Computed values

| crystal | space group | functional | calculated direct gap Eg,dir [eV] |
|---|---|---|---|
| dolomite-type CdMgC2O6 | R-3, No. 148 | HISS | 7.571 |